Crystal & Symmetry & Functional & Remark & Highest-frequency Γ mode without LO–TO splitting [cm^-1] \\
\hline
ZrNbN$_{2}$ & Pmma, #51 & PET-OMat-S (machine-learned potential) & without LO-TO splitting & 620 \\
Ga$_{4}$Sb$_{3}$P & P$\bar{4}$3m, #215 & DFT (PBEsol) & without LO-TO splitting & 307 \\